[HSE06] SiO2 layer on Si0.75Ge0.25(110) strained to match silicon in-plane, Si dangling bond (backed by three Si, a centre of the Pb family) with added H near the interface, 0.8 angstroms inside the Si0.75Ge0.25 from interface 2 (remark: one site in one model; a lower structure may be missing; this method missed its lab check): binding energy (positive if bound) relative to interstitial H 9.5 Å into the Si0.75Ge0.25 (Fermi level at the VBM of Si0.75Ge0.25) = 2.19 eV, binding energy (positive if bound) relative to interstitial H 9.5 Å into the Si0.75Ge0.25 (Fermi level at mid-gap of Si0.75Ge0.25) = 2.63 eV, binding energy (positive if bound) relative to interstitial H 9.5 Å into the Si0.75Ge0.25 (Fermi level at the CBM of Si0.75Ge0.25) = 2.20 eV